An O atom (bonded to 2 In and 1 Ga; 2.87 Å from the defect) at interstitial H (charge +1; as a hydroxyl; nearest metals In at 2.4 Å, In at 2.6 Å, Ga at 2.8 Å, In at 2.8 Å and In at 3.0 Å) in amorphous oxide of In and Ga in the atomic ratio 3:1 was studied in r2SCAN meta-GGA (remark: such values missed their lab check; a learned potential made the glass; includes a lasting rearrangement of the glass), where its ¹⁷O quadrupole coupling C_Q (eQV_zz/h) equals -2.84 MHz and its electric field gradient asymmetry parameter equals 0.74. Within LAK on r2SCAN geometries, an O atom (bonded to 1 In and 3 Zn; 2.59 Å from the defect) at an O vacancy holding one H (charge -1; as H on metal; the missing O was bonded to 1 In, 1 Ga and 2 Zn; nearest metals Ga at 1.5 Å, Zn at 1.9 Å, In at 2.0 Å, Zn at 2.7 Å and Zn at 2.8 Å) in amorphous In-Ga-Zn-O (In:Ga:Zn = 5:1:6) (remark: such values missed their lab check; a learned potential made the glass; it may ionize in a larger cell; metals trap two of the electrons, and in HSE06 such forms are almost never as stable as charge +1) is found to have a ¹⁷O quadrupole coupling C_Q (eQV_zz/h) of 3.18 MHz. An O atom (bonded to 2 Ga and 1 Zn; to 2 Ga and 2 Zn without the defect; 2.62 Å from the defect) at an O vacancy holding one H (charge -1; as H on metal; the missing O was bonded to 1 In, 1 Ga and 2 Zn; nearest metals Zn at 1.9 Å, Zn at 2.0 Å, Ga at 2.2 Å, In at 2.2 Å and Ga at 3.4 Å) in amorphous In-Ga-Zn-O (In:Ga:Zn = 1:4:1) was studied in HSE06 on r2SCAN geometries (remark: such values missed their lab check; a learned potential made the glass; metals trap two of the electrons, and in HSE06 such forms are almost never as stable as charge +1; includes a lasting rearrangement of the glass), where its ¹⁷O quadrupole coupling C_Q (eQV_zz/h) equals 5.09 MHz. Within r2SCAN meta-GGA, an O atom (bonded to 3 In and 1 Ga; 3.24 Å from the defect) at interstitial H (charge +1; as a hydroxyl; nearest metals In at 2.5 Å, In at 2.5 Å, In at 2.7 Å, Ga at 2.7 Å and Ga at 2.7 Å) in amorphous In-Ga oxide (In:Ga = 1:2) (remark: such values missed their lab check; a learned potential made the glass) is found to have a ¹⁷O quadrupole coupling C_Q (eQV_zz/h) of -1.81 MHz and an electric field gradient asymmetry parameter of 0.86.